With HSE06+D3(BJ), we obtain for As incorporated on the N sublattice in monoclinic AgNCO (space group P2₁/m) (1/8 substitution) a calculated width of the largest electronic gap close to E_F of 3.713 eV and a calculated HOMO-LUMO gap of 3.713 eV.

Calculations on Ge incorporated on the Al sublattice (site 2 of 3) in trigonal In₃Al₃P₅Sb (space group P3m1) (1/12 substitution) with HSE06 hybrid DFT yield a D(E) averaged from about 0.4 eV below to about 0.4 eV above E_F of 0.067 states/eV per atom.

With HSE06 hybrid DFT, we obtain for a neutral missing Sc atom in tetragonal LaScGa₂ (space group P4/mmm) (32 atoms per supercell) a D(E) averaged from about 0.4 eV below to about 0.4 eV above E_F of 0.501 states/eV per atom.

With DFT (PBEsol), we obtain for a tetragonal NaLi₂AgI₄(100) slab (space group I-42m) (slab thickness = 9.9 Å) a mean nearest-neighbour (NN) spacing of 2.730 angstrom, a geometric slab thickness excluding atomic radii of 9.944 angstrom and a minimum nearest-neighbour distance of 2.583 angstrom.

With BEEF-vdW, we obtain for a tetragonal CaGa₄(100) slab (space group I4/mmm) (slab thickness = 10.8 Å) a work function φ of 4.06 eV.

Calculations on monoclinic KRb₂Ag₃O₆ (space group P2/m) with r2SCAN meta-GGA yield a formation energy from the elements of -0.79 eV atom⁻¹.

Calculations on Si7C2Ge5 (space group C2) with r2SCAN meta-GGA yield an a of 11.55 angstrom, a b of 5.215 angstrom and a c-axis lattice parameter of 8.172 angstrom.

Calculations on orthorhombic MoInO₄ (space group Cmmm) with r2SCAN+rVV10 (remark: doubtful) yield a m_e* of 1.38 m₀.

With HSEsol, we obtain for Ag substituting for Rh in Ca2RhPdSn4 (space group Amm2) (1 in 4) a D(E) averaged from about 0.4 eV below to about 0.4 eV above E_F of 0.297 states/eV per atom.

With DFT (PBEsol), we obtain for Sc2ZrNiAu2Al3 (space group Amm2) a D(E) averaged from about 0.2 eV below to about 0.2 eV above E_F of 0.417 states/eV per atom, a Hill shear modulus of 60.81 GPa, a modulus of elasticity (Hill average) of 157.3 GPa, a Hill-averaged Poisson ratio of 0.293, a speed of sound (longitudinal, polycrystalline) of 5.204 km/s and a S-wave velocity of the polycrystalline material of 2.815 km/s.

Calculations on AlGeS3 (space group P-31m) with r2SCAN+D3(BJ) yield a volume of 20.1 Å³/atom.

With r2SCAN-L, we obtain for a neutral missing Ca atom in trigonal SrCaCu₂P₂ (space group P-3m1) (24-site supercell, all Δμ = 0 relative to the elemental phases) (remark: doubtful: it includes the strain energy of another functional's geometry) an E_form of 3.51 eV.

Calculations on a cubic Sr₂AuBi(110) slab (space group Fm-3m) (slab thickness = 11.1 Å) with HSE06 hybrid DFT yield a surface formation energy of 0.50 J/m².

Calculations on a neutral missing Ga atom in rhombohedral Y₂Ir₃Ga (space group R-3m) (24 atoms per supercell) with r2SCAN meta-GGA yield an average outward breathing displacement of the defect's nearest neighbours of -0.012 angstrom and a maximum host-atom displacement of 0.081 angstrom.

Calculations on a tetragonal NbRu₂RhAl₂(110) slab (space group P4mm) (slab thickness = 4.3 Å) with r2SCAN+SOC yield a work function φ of 4.59 eV.

With mBEEF, we obtain for the (101) surface of Ca4PtAu (space group P4/mmm) (8.1 Å film) a D(E) averaged from about 0.2 eV below to about 0.2 eV above E_F of 0.451 states/eV per atom.